First-principles data

At the GW (G₀W₀@HSE06) level, trigonal W2CrSe4Te2 (P3m1) (uniaxial strain ∥ [0001]: -2.4%) (remark: not the ground state; doubtful: the differences between the cells may be largely numerical noise or rounding) shows a calculated smallest direct gap of 1.083 eV. At the LDA level, α-Sn (Fd-3m) (-2% uniaxial strain along [110]) shows a density of states within about 0.2 eV of the Fermi level of 0.087 states/eV per atom.